Calculated properties

Within GGA-PBEsol, KErO2 [R-3m] (+1.6% uniaxial deformation along [0001]) (remark: doubtful: the cells may be in different spin or electronic states, so their differences needn't come from the stated change) is found to have a max. atomic spin moment ms of 2.812 Bohr magnetons, a ΔE vs. the undeformed cell of 14.28 meV/atom and a uniaxial stress (tension positive) of 2.202 GPa.
Within vdW-DF, BaIrAlO6 [P-31m] is found to have a net magnetization of 0.0 μB/atom.
Cr2Ir [Cmcm] was studied in r²SCAN, where its cell length a equals 2.669 Å, its cell length b equals 13.76 Å, its c equals 4.095 Å, its volumetric mass density equals 13.08 g cm⁻³, its mean nearest-neighbour distance equals 2.509 Å and its shortest Cr–neighbor distance in the first coordination shell equals 2.471 Å.
ScHfZrTi5 [Amm2] was studied in mBEEF (remark: doubtful: it includes the strain energy of another functional's geometry), where its E_f equals 0.0 eV atom⁻¹.
fcc Fe was studied in r²SCAN, where its net magnetization equals 2.8 μB/atom. Experimentally, Fe (fcc, Fm-3m) has a saturation moment per atom of 2.5 μB (film, metastable fcc, epitaxial, high-spin, lattice constant 3.65 A).
rock-salt YN [Fm-3m] was studied in r²SCAN, where its E_f equals -2.0 eV atom⁻¹. In experiments on it, the formation enthalpy is -71.5 kcal/mol, or -1.55 eV/atom (fcc, 298 K).
InAl5P2As4 [P3m1] was studied in r2SCAN+D3(BJ), where its conduction-band effective mass equals 0.35 m0.
Within GGA-PBEsol, Hg2Zn3S4Te [R3m] is found to have a reflectance (589 nm) of 26.45 %, an index of refraction n for 589 nm light of 3.027, an imaginary refractive index (589 nm) of 0.494, an index of refraction n for 193 nm light of 1.880 and an imaginary refractive index (193 nm) of 1.877.
Within GGA-PBEsol, ScSnN2 [P4/mmm] is found to have an E_f of -0.7 eV atom⁻¹.
Within HSE, Cd2AlIn3S8 [R-3m] is found to have an E_f of -0.8 eV atom⁻¹.
Within GGA-PBEsol, Ni4Sn [R-3m] (on the lattice of Cu4Sn) is found to have a mean nearest-neighbour distance of 2.561 Å and a mean radius of the first coordination shell around the nickel site of 2.673 Å.
TiMoCo6 [P-6m2] was studied in r²SCAN, where its cell length a equals 5.038 Å, its c equals 4.055 Å, its volumetric mass density equals 9.265 g cm⁻³, its mean nearest-neighbour distance equals 2.442 Å, its shortest Ti–neighbor distance in the first coordination shell equals 2.520 Å and its longest Ti–neighbour distance in the first coordination sphere equals 2.536 Å.